DFT results

With rev-vdW-DF2, we obtain for (CH3)2NNH2* → N(CH3)2* + NH2* on the Mo(110) surface with 2.3 (EtCp) nm⁻² preadsorbed (slab cell with a surface area of 1.75 nm²) (remark: this method missed its lab check on clean surfaces' barriers; the clean surface's cell may differ in width) a ΔE_TS relative to the clean surface (gas-phase reference for both) of 0.96 eV.